DFT results

1. TeO2 in P21/c: HSE06 theoretical band gap 4.2 eV; vs expt.: TeO2 (α, P41212): optical gap = 3.75 eV
2. Hf2Pt2AlSb in P-4m2: r2SCAN density ρ 12.16 g/cm³, energy relative to competing phases 22 meV/atom, atomization energy per atom 6.15 eV atom⁻¹
3. Hf19Os25Ga11 in I4: r2SCAN energy relative to competing phases 6 meV/atom, atomization energy per atom 7.06 eV atom⁻¹
4. Ba2Sn in Pnma: HSE06 theoretical band gap 0.4 eV